Simulation summary

According to r²SCAN, titanium at the aluminum position (Ti$_{\mathrm{Al}}$) in ordered Ga$_{0.875}$Al$_{0.125}$As (space group F$\bar{4}$3m) (atomically ordered alloy) has a distance between Ti and its nearest neighbor As in the +1 charge state of 2.49 Å, a magnitude of the Ti displacement from its lattice site for defect charge +1 of 0.05 Å, a distance between Ti and its nearest neighbor As in the 0 charge state of 2.51 Å, a magnitude of the Ti displacement from its lattice site for defect charge 0 of 0.04 Å, a distance between Ti and its nearest neighbor As in the -1 charge state of 2.51 Å and a magnitude of the Ti displacement from its lattice site for defect charge -1 of 0.01 Å.